Calculated properties

1. Sr3AlGaAs4 (space group Cm): DFT-r2SCAN enthalpy of formation -1.05 eV per atom
2. In3P2As (space group P63mc), (10-10) surface, 3.6 Å film: mBEEF ionization energy 5.52 eV
3. ordered MgZr₀.₅Ti₀.₅N₂ (space group P2/m), neutral Ti vacancy (V_Ti), 48-atom cell, from the pure elements: DFT-PBEsol formation enthalpy 10.47 eV
4. HfSnS₂Se₂ (space group C2), P incorporated on the S sublattice (P_S) (3-fold site), 1 in 8: SevenNet-l3i5 (machine-learned potential) energy of substitution 1.52 eV
5. indium rhodium fluoride InRhF₆ (space group C2/m): HSE06+D3 mean interlayer spacing ⟨d⟩ 4.221 angstrom
6. Hf-Co-Al compound HfCo₃Al₂ (space group P-3m1): DFT-PBEsol DOS within ~0.4 eV of E_F 0.552 states/eV per atom, spin polarization around the Fermi energy 25.62 %, highest spin moment of any atom 0.433 μ_B
7. K2ScRuO6 (space group Fm-3m), Rb replacing K, substituted fraction x = 1/8: PBEsol+DMFT largest persistent d-electron local moment in the paramagnet 0.364 μ_B, maximum short-time (τ = 0) d-shell moment 1.735 μ_B
8. strontium copper oxide Sr₂Cu₃O₅ (space group Cmmm), Ag incorporated on the Sr sublattice (Ag_Sr), 1 in 8: PET-OMAD-S (machine-learned potential) energy of substitution 6.30 eV
9. LaH₂I (space group P-3m1), atomically thin sheet, 2 layers: MS-PBEl ionization energy 6.15 eV
10. Nb-Pd-Ga compound NbPdGa (space group I4mm), (110) surface plane, 12.3 Å film: DFT-HSE06 DOS within ~0.2 eV of E_F 0.430 states/eV per atom
11. IrCo7Ni2 (space group C2/m), (100) surface, 6.2 Å film: DFT-r2SCAN DOS within ~0.2 eV of E_F 0.938 states/eV per atom, spin polarization around the Fermi energy -63.29 %, highest spin moment of any atom 2.045 μ_B
12. Sc-Ir-Au compound Sc₄Ir₂Au (space group R-3m), Zn incorporated on the Au sublattice (Zn_Au), 1 in 4: DFT-HSE06 energy of substitution 0.91 eV
13. CsRbHOCl (space group Cm), neutral Cl vacancy (V_Cl), 30-atom cell: r2SCAN+D4 net μ_spin per cell 1 μ_B, highest spin moment of any atom 0.015 μ_B
14. MgCdZnO3 (space group C2/m): DFT-PBEsol G_H 65.11 GPa, Young's modulus E in the Hill approximation 171.6 GPa, ν_H 0.318
15. Si (silicon), (311) surface plane, 9.8 Å film, hydrogen-capped: HISS ionization energy 5.60 eV
16. titanium gallium fluoride TiGaF₅ (space group C2/c), neutral Ga vacancy (V_Ga), 28-atom cell: DFT-PBEsol net μ_spin per cell 1 μ_B, highest spin moment of any atom 0.214 μ_B
17. Ag5Cu6Al (space group Cm), neutral Cu vacancy (site 5 of 6), 36-atom cell: r2SCAN+D3(BJ)-ATM DOS within ~0.4 eV of E_F 0.279 states/eV per atom
18. Pt-Sn compound Pt₃Sn₄ (space group C2/m), (001) surface plane, 10.8 Å film: HSE12s DOS within ~0.2 eV of E_F 0.413 states/eV per atom
19. CaCu8As4 (space group I4/m): DFT-PBEsol C33 144.1 GPa, C44 40.56 GPa, ν_H 0.377, speed of sound (longitudinal, polycrystalline) 4.097 km s⁻¹, v_t (polycrystal) 1.818 km s⁻¹, Debye temperature from elastic constants 247.0 K
20. tantalum niobium vanadium carbide Ta₄Nb₂VC₇ (space group R3m), Sn incorporated on the Ta sublattice (Sn_Ta) (site 3 of 4), 25% Sn: DFT-HSE06 DOS within ~0.4 eV of E_F 0.221 states/eV per atom
21. MgScAlO4 (space group Imma): MS2 calculated widest band gap in the vicinity of the Fermi level 4.160 eV, calculated electronic gap between occupied and empty levels 4.160 eV
22. Sn₂Si₅Ge₇ (space group P1), C incorporated on the Ge sublattice (C_Ge) (site 2 of 7), 1 in 14: MACE-MPA-0 (machine-learned potential) energy of substitution 1.31 eV
23. Cd2STe (space group P3m1), neutral Te interstitial, 36-atom cell, from the pure elements: PBEsol+D3(BJ) (remark: doubtful: it includes the strain energy of another functional's geometry) formation enthalpy 0.79 eV
24. Zr₃TiNb₂Sn₂Pb (space group Amm2): DFT-PBEsol DOS within ~0.4 eV of E_F 0.932 states/eV per atom, ΔH_mix relative to Zr₃Ti₃Sn₂Pb (P-62m) and Zr₃Nb₃Sn₂Pb (P-62m) -13.75 meV per atom